First-principles data

crystal, case, theory, remark, log10(ν / s⁻¹) of the reaction out of the adsorbed state at 250 °C, decadic logarithm of the rate coefficient in s⁻¹ for reaction out of the adsorbed state at 250 °C
a-Si₃N₄ with 4.3 NH₂/nm² and 4.3 NH/nm², "reaction N-H* + Si(nBu)(OH)3 → N-Si(nBu)(OH)2* + H2O (Si(nBu)(OH)3 = butyltrihydroxysilane), 1.16 nm² supercell, gas pressure 10 Pa", transition-state theory on r2SCAN+rVV10, this method missed its lab check on sticking probabilities; its edge-sharing tetrahedra may be unusually reactive; one patch of a glass that a learned potential made; the slab has a lower form; with estimated vibrations, 12.3, -2.7